KCO2N3 (space group No. 14) | DFT (r2SCAN) | phonon cut-off frequency ν_max 2257 cm-1 | ωLO,max at Γ 2257 cm-1 | average phonon frequency ⟨ω⟩ 565 cm-1 | Debye temperature ΘD based on the mean phonon frequency ⟨ω⟩ 1084 K | largest gap in the phonon spectrum 714 cm-1 | zero-point energy 105.1 meV atom⁻¹
Ba5V3O12F (space group No. 176) | DFT (r2SCAN) | phonon cut-off frequency ν_max 895 cm-1 | ωLO,max at Γ 895 cm-1 | average phonon frequency ⟨ω⟩ 322 cm-1 | Debye temperature ΘD based on the mean phonon frequency ⟨ω⟩ 618 K | largest gap in the phonon spectrum 367 cm-1 | zero-point energy 59.9 meV atom⁻¹